When a surface Al atom (bonded to 3 O, and to O of the adsorbate; 0.2 Å above the adsorbate-free surface's top heavy atom) beside reacted SiMe3(OMe) (split into C3H9OSi (on Al and O) and CH3 (on Al)) on clean (0001)-oriented α-Al2O3 surface (surface coverage 0.73 nm⁻²) is calculated with HSE06 ΔSCF on r2SCAN+rVV10 geometries (remark: its lab check passed, but had no case like this; other products may be lower), the Al 2p3/2 core-level shift with respect to the substrate line is -0.12 eV.